{"formula": "cubic trilithium arsenide", "sg": "Fm-3m", "xc": "PW91", "computed lowest direct bandgap [eV]": 2.218}
{"formula": "trigonal ordered Ga0.5Al0.5Sb", "sg": "P3m1", "case": "uniaxial [11-20] strain of -1.5%", "xc": "PBE0@PBE", "computed lowest direct bandgap [eV]": 1.567}
{"formula": "rhombohedral thallium bismuth disulfide", "sg": "R-3m", "case": "(0001) biaxial strain, ε = -0.75%", "xc": "HSE06@PBE", "computed lowest direct bandgap [eV]": 0.940, "observed": "unstrained TlBiS2 (R-3m): band gap 0.4 eV"}
{"formula": "Na2TaNbO6", "sg": "P4mm", "xc": "DFT (r2SCAN)", "computed lowest direct bandgap [eV]": 3.010}
{"formula": "orthorhombic InGa2As3", "sg": "Imm2", "case": "fixed InGa2P3 cell", "xc": "rev-vdW-DF2", "computed lowest direct bandgap [eV]": 0.463}
{"formula": "orthorhombic ordered Si0.5Ge0.5C7", "sg": "Imm2", "xc": "DFT-PBE", "computed lowest direct bandgap [eV]": 1.547}
{"formula": "monoclinic Ga4Al2P5Sb", "sg": "Cm", "case": "(010) biaxial strain, ε = +1.6%", "xc": "HSE06@PBE", "computed lowest direct bandgap [eV]": 1.184}
{"formula": "cubic Cu4OS", "sg": "P-43m", "case": "uniaxial [111] strain of +1%", "xc": "PBE+D3(BJ)", "computed lowest direct bandgap [eV]": 1.108}
{"formula": "orthorhombic Na2PtO2", "sg": "Immm", "case": "(001) biaxial strain, ε = -1.2%", "xc": "HSE06@PBE", "computed lowest direct bandgap [eV]": 3.316}
{"formula": "monoclinic ZrSi2N4", "sg": "Pm", "xc": "PBE0", "computed lowest direct bandgap [eV]": 4.187}
{"formula": "monoclinic InAl5N6", "sg": "Cm", "xc": "vdW-DF-cx", "computed lowest direct bandgap [eV]": 2.813}
{"formula": "rhombohedral Zn2SnSiO6", "sg": "R3", "case": "(0001) biaxial strain, ε = -2.4%", "xc": "PBE0@PBE", "computed lowest direct bandgap [eV]": 5.486}
{"formula": "rhombohedral Sr2Zr7O16", "sg": "R-3", "xc": "HSE06@PBE", "computed lowest direct bandgap [eV]": 6.204}
{"formula": "orthorhombic In2AlAsSb2", "sg": "Imm2", "case": "(001) biaxial strain, ε∥ = -4.5%, ε⊥ = 0", "xc": "DFT-PBEsol", "remark": "doubtful: the gap is so narrow that the bands may be crossed or inverted", "computed lowest direct bandgap [eV]": 0.049}
{"formula": "SrAl2TiO6", "sg": "P4/mmm", "case": "on the lattice of SrAl2ZrO6", "xc": "HSE06+D3(BJ)-ATM", "computed lowest direct bandgap [eV]": 1.712}
{"formula": "wurtzite lithium fluoride", "xc": "WC", "computed lowest direct bandgap [eV]": 7.667, "observed": "LiF (Fm-3m): band gap 13.6 eV (direct, at zone centre)"}